Calculated properties

Formula & Case & Theory & Remark & log₁₀(k_−1/s⁻¹), reverse step, per site with θ = 1 for each reacting adsorbate, T = 300 °C \\
\hline
the reaction CCO* → CO* + C* on Mo(321) precovered with 18.9 O per nm² & 1.11 nm² cell & harmonic transition-state theory on RPBE//rev-vdW-DF2 & the surface itself rearranges; the layer rearranges into a higher form than its reference, and a lower one may exist; an adsorbed state may be short-lived; the layer has a lower arrangement that the search missed; counts from the reactant's rearranged layer; may include a further rebuilding of the surface & -34.3 \\
*O3 → *O2 + *O on Rh(211) predosed with chlorine to 5.6 atoms nm⁻² & 1.07 nm² cell & harmonic transition-state theory on RPBE//rev-vdW-DF2 & an adsorbed state may be short-lived; no saddle, as the path falls straight to the products; may be too fast, as any rise to the separated fragments isn't counted; a reactant or product has no intact minimum & 2.7 \\
the reaction Ru(cymene)(chd)* → Ru(chd)* + cymene* on Ru(10-15) & chd: 1,3-cyclohexadiene, cymene: p-cymene & harmonic transition-state theory on r2SCAN+rVV10//rev-vdW-DF2 & the same calculation in rev-vdW-DF2 missed its lab check on barriers; the barrier may be too low, as DFT didn't follow the whole path & 0.9 \\
elementary step SiH4* → SiH3* + H* on the Si termination of Mo3Si(110) at 17.7 nm⁻² F precoverage & 1.35 nm² cell & harmonic transition-state theory on r2SCAN+rVV10//rev-vdW-DF2 & the same calculation in rev-vdW-DF2 missed its lab check on clean surfaces' barriers; the surface itself rearranges; the layer rearranges into a higher form than its reference, and a lower one may exist; the barrier may be too high, as the path starts above the reactants' lowest state & 7.7 \\